Calculated properties

When the etch step (*N)2(*NH)Si(SH) + HF(g) + H2O(g) → (*N)2(*NH)SiF + H2O(g) + H2S(g) (HF replacing SH, with H2O as the proton's relay) on β-phase Si3N4 (0001) surface functionalized with NH2 at 6.0 groups/nm² and NH at 6.0 groups/nm² (supercell cross-section 1.50 nm²) is calculated with HSE06-D3(BJ)//r2SCAN+rVV10 with a CCSD(T) cluster correction (remark: not checked against measurements), the co-adsorption energy of both molecules before reaction (negative if bound) is -1.31 eV. We ran rev-vdW-DF2//r2SCAN+rVV10 on the etch step (*NH)Si(CH3)3 + HF(g) + H2O(g) → *NH2 + H2O(g) + SiF(CH3)3(g) (HF breaking the last Si-N back bond, with H2O as the proton's relay) on α-cristobalite SiO2(101) with 4.9 single silanols per nm² (1.63 nm² cell) (remark: not checked against measurements; a proton is already shared or passed in the adsorbed state) and found that its co-adsorption energy of both molecules before reaction (negative if bound) is -1.52 eV.